DFT results

ωB97M-V/SMD//B3LYP-D4 run on first transition state in the aqueous cleavage of the Si-N bond of Si(NH2)2(OH)-NHSiH3 (a cluster model of silicon nitride) by water, 3 further explicit waters, in pure water, associative path; at this point: Si-O forms finished: WBI of the Si–N bond to the leaving group = 0.74, IAO charge on the central Si atom = 1.74 e, charge of the departing N atom in the intrinsic atomic orbital basis = -1.19 e, Si-O WBO (bond being formed) = 0.19
ωB97M-V/SMD//B3LYP-D4 run on second intermediate in the aqueous cleavage of the Si-N bond of SiF-NH at a corner of the cage Si4(NH)6, whose other corners bear H (a cluster model of silicon nitride) by water, 3 further explicit waters, in pure water, associative path; at this point: adduct finished: WBI of the Si–N bond to the leaving group = 0.37, IAO charge on the central Si atom = 1.81 e, charge of the departing N atom in the intrinsic atomic orbital basis = -0.95 e, WBI(Si–O, new bond) = 0.72
ωB97M-V/SMD//B3LYP-D4 run on third transition state in the aqueous cleavage of the Si-N bond of Si(OH)3-NHSi(OH)3 (a cluster model of silicon nitride) by water, 3 further explicit waters, in pure water, associative path; at this point: Si-N breaks finished: WBI of the Si–N bond to the leaving group = 0.21, IAO charge on the central Si atom = 1.89 e, charge of the departing N atom in the intrinsic atomic orbital basis = -1.00 e
ωB97M-V/SMD//B3LYP-D4 run on the fifth transition state in the aqueous cleavage of the Si-N bond of Si(SiH3)(NH2)2-NHSiH3 (a cluster model of silicon-rich nitride) by HF, 3 further explicit waters, etchant at 1 mol/L, associative path; at this point: H transfer finished: WBI of the Si–N bond to the leaving group = 0.42, IAO charge on the central Si atom = 1.47 e, charge of the departing N atom in the intrinsic atomic orbital basis = -0.94 e
ωB97M-V/SMD//B3LYP-D4 run on Si(NH₂)F₂-N(SiH₃)₂ cluster model of silicon nitride at the third transition state of Si–N cleavage by OH⁻(aq), 3 further explicit waters, etchant at 1 mol/L, associative path; at this point: Si-O forms and H transfer finished: WBI of the Si–N bond to the leaving group = 0.67, IAO charge on the central Si atom = 1.89 e, charge of the departing N atom in the intrinsic atomic orbital basis = -1.34 e, Si-O WBO (bond being formed) = 0.09
ωB97M-V/SMD//B3LYP-D4 run on first saddle point on the reaction path for Si–N bond breaking by water with HF assistance in the water-solvated SiN_x model cluster Si(OH)₃-NH₂, 3 further explicit waters, etchant at 1 mol/L, associative path; at this point: Si-O forms finished: WBI of the Si–N bond to the leaving group = 0.50, IAO charge on the central Si atom = 1.89 e, charge of the departing N atom in the intrinsic atomic orbital basis = -0.78 e, Si-O WBO (bond being formed) = 0.19
ωB97M-V/SMD//B3LYP-D4 run on first TS along the Si-N cleavage path for attack of HF on the silicon nitride model cluster Si(NHSiH₃)₂(NH₂)-NH₂ (solvent: water), 3 further explicit waters, etchant at 1 mol/L, associative path; at this point: Si-F forms finished: WBI of the Si–N bond to the leaving group = 0.83, IAO charge on the central Si atom = 1.75 e, charge of the departing N atom in the intrinsic atomic orbital basis = -1.01 e, Si-F WBO (bond being formed) = 0.12
ωB97M-V/SMD//B3LYP-D4 run on second transition state for cleavage of the Si–N bond in the SiBN cluster model Si(NH₂)₃-NHBH₂ by HF₂⁻ in water, 3 further explicit waters, etchant at 1 mol/L, associative path; at this point: H transfer finished: WBI of the Si–N bond to the leaving group = 0.56, IAO charge on the central Si atom = 1.74 e, charge of the departing N atom in the intrinsic atomic orbital basis = -0.91 e
ωB97M-V/SMD//B3LYP-D4 run on second intermediate for Si-N bond breaking in Si3N4 wet etching by aqueous HF (cluster model Si(OH)₃-N(SiH₃)₂), 3 further explicit waters, etchant at 1 mol/L, associative path; at this point: adduct finished: WBI of the Si–N bond to the leaving group = 0.36, IAO charge on the central Si atom = 1.90 e, charge of the departing N atom in the intrinsic atomic orbital basis = -1.11 e, WBI(Si–F, new bond) = 0.52
ωB97M-V/SMD//B3LYP-D4 run on first TS of Si-N bond scission by the OH⁻ ion in aqueous solution (Si(NH₂)₃-NH₂ cluster model of silicon nitride), 3 further explicit waters, etchant at 1 mol/L, associative path; at this point: Si-O forms finished: WBI of the Si–N bond to the leaving group = 0.74, IAO charge on the central Si atom = 1.70 e, charge of the departing N atom in the intrinsic atomic orbital basis = -1.02 e, Si-O WBO (bond being formed) = 0.18
ωB97M-V/SMD//B3LYP-D4 run on third transition state in the aqueous cleavage of the Si-N bond of Si(NH2)3-NHSiH3 (a cluster model of silicon nitride) by NH2OH (by its O), 3 further explicit waters, etchant at 1 mol/L, associative path; at this point: Si-N breaks and H transfer finished: WBI of the Si–N bond to the leaving group = 0.37, IAO charge on the central Si atom = 1.71 e, charge of the departing N atom in the intrinsic atomic orbital basis = -0.93 e
ωB97M-V/SMD//B3LYP-D4 run on second saddle point on the pathway for aqueous-phase Si–N cleavage by HF in a SiH(OH)₂–NHSiH₃ cluster representing silicon nitride, 3 further explicit waters, etchant at 1 mol/L, associative path; at this point: Si-N breaks finished: WBI of the Si–N bond to the leaving group = 0.19, IAO charge on the central Si atom = 1.69 e, charge of the departing N atom in the intrinsic atomic orbital basis = -0.98 e
ωB97M-V/SMD//B3LYP-D4 run on the sixth transition state in the aqueous cleavage of the Si-N bond of Si(NHSiH3)2(NH2)-NH2 (a cluster model of silicon nitride) by water (helped by H2PO4⁻), 3 further explicit waters, etchant at 1 mol/L, associative path; at this point: Si-N breaks finished: WBI of the Si–N bond to the leaving group = 0.12, IAO charge on the central Si atom = 1.79 e, charge of the departing N atom in the intrinsic atomic orbital basis = -0.84 e
ωB97M-V/SMD//B3LYP-D4 run on first transition state in the aqueous cleavage of the Si-N bond of Si(NH2)3-NHSiH3 (a cluster model of silicon nitride) by HF with HCl, 3 further explicit waters, etchant at 1 mol/L, its parts already together, associative path; at this point: Si-F forms finished: WBI of the Si–N bond to the leaving group = 0.90, IAO charge on the central Si atom = 1.78 e, charge of the departing N atom in the intrinsic atomic orbital basis = -1.16 e, Si-F WBO (bond being formed) = 0.14
ωB97M-V/SMD//B3LYP-D4 run on third intermediate in the aqueous cleavage of the Si-N bond of Si(NH2)2F-NHSiH3 (a cluster model of silicon nitride) by H2F3⁻, 3 further explicit waters, etchant at 1 mol/L, associative path; at this point: adduct finished: WBI of the Si–N bond to the leaving group = 0.65, IAO charge on the central Si atom = 1.84 e, charge of the departing N atom in the intrinsic atomic orbital basis = -1.16 e, WBI(Si–O, new bond) = 0.43
ωB97M-V/SMD//B3LYP-D4 run on second transition state in the aqueous cleavage of the Si-N bond of Si(NHSiH3)3-NH2 (a cluster model of silicon nitride) by H2O2 (keeping its O-O bond), 3 further explicit waters, etchant at 1 mol/L, associative path; at this point: Si-N breaks finished: WBI of the Si–N bond to the leaving group = 0.16, IAO charge on the central Si atom = 1.75 e, charge of the departing N atom in the intrinsic atomic orbital basis = -0.82 e